Computed values

At the r²SCAN+SOC level, a Zr-on-Y substitution (Zr_Y) in tetragonal AuYO (P4/nmm) (1 out of 8) shows a substitution energy of 0.70 eV.
At the PET-OMat-S (machine-learned potential) level, a Mn-on-Ni substitution (Mn_Ni) in tetragonal NiIr9Fe2 (P4/mmm) (1 out of 4) shows a substitution energy of -0.95 eV.
At the r2SCAN level, Cr substituting for V in VNi3Se4 (P-43m) (1 in 4) (remark: doubtful: the cells may be in different spin or electronic states, so their differences needn't come from the stated change) shows a substitution energy of 0.50 eV.
At the HSE06 level, an O-on-N substitution (O_N) (6-fold site) in tetragonal TaY4N5 (I4) (1 out of 20) shows a substitution energy of -2.13 eV.
According to optPBE-vdW, a C-on-N substitution (C_N) in orthorhombic ZnCa2SrN (Pmmm) (1 out of 6) (remark: doubtful: it includes the strain energy of another functional's geometry) has a substitution energy of 3.20 eV.
At the rVV10 level, a Cl-on-Ge substitution (Cl_Ge) in rhombohedral GeAs2Te4 (R-3m) (1 out of 4) shows a substitution energy of -0.03 eV.
According to LDA, a Bi-on-Se substitution (Bi_Se) (next to 1 Ca, 4 Mg and 1 Mn) in orthorhombic MnMg2CaSe4 (Fmmm) (1 out of 16) (remark: doubtful: it includes the strain energy of another functional's geometry) has a substitution energy of 3.17 eV.
At the PBEsol level, a Mg-on-In substitution (Mg_In) in tetragonal InZn2AuLa (I-4m2) (1 out of 5) shows a substitution energy of 0.29 eV.